First-principles data

| crystal | symmetry | theory | remark | energy of mixing from BaAu3In3 and BaAu3Tl3 in the Pmmn structure [meV/atom] |
|---|---|---|---|---|
| BaAu3TlIn2 | Pm | TM | doubtful: it includes the strain energy of another functional's geometry | 2.570 |